First-principles data

## WMoAl₁₀ in P312
PET-OMat-S (machine-learned potential) results
bulk modulus: 143 GPa

## Mg₆Al₃BS₁₂ in Pm
PET-MAD-S 1.6 (machine-learned potential) results
bulk modulus: 51 GPa

## rock-salt InN in Fm-3m
r2SCAN meta-GGA results
bulk modulus: 186 GPa
lab value: bulk modulus 170 GPa (rocksalt)

## SnSi3 in Fmm2
GFN1-xTB (tight binding) results
bulk modulus: 76 GPa

## HfZrV₄H₈ in I4̄
PET-OMat-S (machine-learned potential) results
bulk modulus: 160 GPa

## WMo₂CrN₄ in P3̄m1
DFT-LDA results
bulk modulus: 406 GPa

## Ni₃PdGeSi₃ in Pm
PET-OMat-S (machine-learned potential) results
bulk modulus: 148 GPa

## Cd₄Te₃Se in P4̄3m
DFT (PBE) results
bulk modulus: 38 GPa

## GeC₃ in P4̄m2
DFT-LDA results
bulk modulus: 282 GPa

## In₂AsP in P3m1
GFN1-xTB (tight binding) results
bulk modulus: 61 GPa

## MoSeTe in P63mc
MACE-MPA-0+D3(BJ) (machine-learned potential) results
bulk modulus: 49 GPa

## Ga₅AlP₅As in Pm
GFN1-xTB (tight binding) results
bulk modulus: 67 GPa

## NbMoS4 in Pmn21
PET-MAD-S 1.6 (machine-learned potential) results
bulk modulus: 86 GPa

## ScIn₃O₆ in R3
SevenNet-0+D3(BJ) (machine-learned potential) results
bulk modulus: 161 GPa

## Zn₆TeSO₄ in Cm
MACE-MPA-0 (machine-learned potential) results
bulk modulus: 88 GPa

## In₄GaPAs₄ in Imm2
DFT (PBEsol) results
bulk modulus: 60 GPa

## Cd₄ZnS₃Se₂ in R3m
DFT (PBEsol) results
bulk modulus: 59 GPa

## InGa₄P₅ in R3m
MACE-MPA-0 (machine-learned potential) results
bulk modulus: 76 GPa

## MgZn₃O₄ in P4̄3m
PET-MAD-S 1.6 (machine-learned potential) results
bulk modulus: 140 GPa

## MgLaTl in P6̄2m
PET-OMat-S (machine-learned potential) results
bulk modulus: 45 GPa

## RuNiSi₄ in P4/mmm
PET-OMat-S (machine-learned potential) results
bulk modulus: 152 GPa

## Mg₂CdZn₃O₆ in Pmmm
MACE-MPA-0 (machine-learned potential) results
bulk modulus: 155 GPa

## Zn₈Se₃STe₄ in I4̄m2
PET-OMAD-S (machine-learned potential) results
bulk modulus: 56 GPa

## BaPbTiSnO₆ in Imm2
MACE-MPA-0 (machine-learned potential) results
bulk modulus: 61 GPa